DFT results

According to ωB97X-D3(BJ), the reactant complex (RC) of the protolysis Ta(NH2)3F2(g) + NH3(g) → Ta(NH2)4F(g) + HF(g) (2S+1 = 1) has a Ta-F distance (bond that the reaction breaks) of 1.94 Å, a Ta-F Mayer bond order (bond that the reaction breaks) of 0.89, a H-N distance (bond that the reaction breaks) of 1.02 Å, a H-N Mayer bond order (bond that the reaction breaks) of 0.96, a Ta-N distance (bond that the reaction forms) of 2.37 Å and a Ta-N Mayer bond order (bond that the reaction forms) of 0.36.